Zr2PtS6 (space group P-3m1), V substituting for Pt, 1 in 4
functional: r2SCAN+D3(BJ)
computed electronic gap between occupied and empty levels: 0.000 eV